First-principles data

The DFT code (rVV10) predicts that Zn(pyrazine)2SiF6 at +0.5% strain has a pore-limiting diameter of 3.55 angstrom, a BE of CO<sub>2</sub> of 53.7 kJ mol⁻¹, a BE of C<sub>2</sub>H<sub>2</sub> of 59.3 kJ mol⁻¹ and a magnitude of the Xe adsorption energy of 45.6 kJ mol⁻¹. r2SCAN+rVV10 gives Tl<sub>15</sub>Sm<sub>15</sub>In<sub>2</sub>Se<sub>32</sub> (R-3m) (spin polarisation off) a formation energy per atom of -1.52 eV atom⁻¹. r²SCAN gives zinc-blende beryllium sulfide (F-43m) a calculated E<sub>g</sub>^dir of 6.22 eV. r²SCAN gives Cd<sub>4</sub>Al<sub>6</sub>O<sub>12</sub>Te (I-43m) a calculated energy band gap of 3.13 eV. the study of a defect (r2SCAN, against HSE06's band edges) predicts that a native H interstitial (H<sub>i</sub>) in α-aluminum hydride has a ΔH<sub>f</sub> of the defect at E<sub>F</sub> = E<sub>VBM</sub> + E<sub>g</sub>/2 in its most favorable growth limit of 0.27 eV. r2SCAN+rVV10 predicts that ThSnS<sub>4</sub> (I4<sub>1</sub>/a) has a formation energy per atom of -1.34 eV atom⁻¹. r²SCAN gives the ThUSi (0 0 1) surface (P4/nmm) a work function of 2.64 eV. r²SCAN gives CsCdP3O9 (Pnma) a formation energy per atom of -2.29 eV atom⁻¹.